NaCa3AlAs2Se2 [P21/c, No. 14]
functional: an optimally tuned hybrid with spin-orbit coupling
calculated electronic band gap: 2.63 eV

Ba11Hf5S23 [P-1, No. 2]
functional: DFT-HSE06
calculated electronic band gap: 1.55 eV

HfSn3O8 [Cmmm, No. 65]
functional: DFT-HSE06
calculated electronic band gap: 3.71 eV

B8SbAs7 [F-43m, No. 216]
functional: DFT-r2SCAN
calculated electronic band gap: 1.22 eV

BeGe20Si10N40 [Pm, No. 6]
functional: DFT-HSE06
calculated electronic band gap: 3.96 eV

Hf2TaO5N [Pca21]
functional: DFT-HSE06
calculated electronic band gap: 4.10 eV

MgThN2 [R-3m]
functional: DFT-HSE06
calculated electronic band gap: 2.42 eV

Ca4TeS3 [C2/m]
functional: DFT-HSE06
calculated electronic band gap: 2.43 eV

Na2Si3O7 [P-421m, No. 113]
functional: DFT-HSE06
calculated electronic band gap: 6.43 eV

Pb4Al6O13 [I-43m, No. 217]
functional: DFT-HSE06
calculated electronic band gap: 3.72 eV

Lu2CrO6 [C2/c, No. 15]
functional: DFT-HSE06
calculated electronic band gap: 2.05 eV

KMn15S15Cl [R3m]
functional: DFT-HSE06
calculated electronic band gap: 2.71 eV

GaGeS2 [P-3m1]
functional: DFT-HSE06
calculated electronic band gap: 0.74 eV

TlBi7In3IrTa4O28 [P1, No. 1]
functional: DFT-HSE06
calculated electronic band gap: 1.68 eV

LiAgCdSiO4 [I-4]
functional: DFT-HSE06
calculated electronic band gap: 2.35 eV

Mg26Cd9SnTe36 [P-4m2, No. 115]
functional: HSEsol
calculated electronic band gap: 1.55 eV

InGa3Sb4 [P-43m, No. 215]
functional: DFT-HSE06
calculated electronic band gap: 0.53 eV
measured: Ga0.75In0.25Sb (alloy, F-43m): band gap = 0.5 eV (polycrystal, 300 K, electrical and optical)

Mg4TeSe3 [P4/nmm]
functional: DFT-HSE06
calculated electronic band gap: 1.80 eV

RaCd2As2 [Pnma]
functional: r2SCAN+rVV10
calculated electronic band gap: 0.29 eV

NbKrF7 [P21/c]
functional: DD-RSH-CAM with spin-orbit coupling
calculated electronic band gap: 9.21 eV

Ba3Ge2Si2Te [I-42m, No. 121]
functional: an optimally tuned hybrid with spin-orbit coupling
calculated electronic band gap: 1.21 eV

ScAl3C3 [P63/mmc, No. 194]
functional: DFT-HSE06
calculated electronic band gap: 0.75 eV

MgGaAlON2 [Cmc21, No. 36]
functional: DFT-HSE06
calculated electronic band gap: 3.13 eV

Sr2LuNbO6 [P21/c, No. 14]
functional: DFT-r2SCAN
calculated electronic band gap: 3.63 eV